Calculated properties

r2SCAN+rVV10 gives wurtzite AlN with Zn on 12.5% of the cation sites and compensating vacancies on 4.17% of the N sites (stress-free, one quasi-random Al42Zn6N46 cell) an effective coordination number of aluminum of 3.9, an average first-shell bond length of Al of 1.886 Å, an effective coordination number of zinc of 3.1, an average first-shell bond length of Zn of 1.960 Å, an effective coordination number of nitrogen of 4.0 and an average first-shell bond length of N of 1.892 Å.
r2SCAN+rVV10 gives tetragonal (P42/nmc) ZrO2 with Al on 6.25% of the cation sites, Ce on 3.12% of the cation sites and compensating vacancies on 1.56% of the O sites (stress-free, one quasi-random Zr29Al2CeO63 cell) an effective coordination number of aluminum of 4.0, an average first-shell bond length of Al of 1.796 Å, an effective coordination number of zirconium of 6.5, an average first-shell bond length of Zr of 2.144 Å, an effective coordination number of cerium of 7.2 and an average first-shell bond length of Ce of 2.297 Å.
r2SCAN+rVV10 predicts that wurtzite AlN with Hf on 12.5% of the cation sites and compensating vacancies on 4.17% of the cation sites (stress-free, one quasi-random Al40Hf6N48 cell) has an effective coordination number of aluminum of 4.0, an average first-shell bond length of Al of 1.895 Å, an effective coordination number of hafnium of 4.1, an average first-shell bond length of Hf of 2.053 Å, an effective coordination number of nitrogen of 3.7 and an average first-shell bond length of N of 1.907 Å.
r2SCAN+rVV10 gives zinc blende Al₀.₈₃Sc₀.₁₇N doped with 8.33% Ga on the cation sites (stress-free, one quasi-random Al36Sc8Ga4N48 cell) an effective coordination number of aluminum of 4.0, an average first-shell bond length of Al of 1.901 Å, an effective coordination number of scandium of 4.0, an average first-shell bond length of Sc of 2.061 Å, an effective coordination number of gallium of 4.0 and an average first-shell bond length of Ga of 1.956 Å.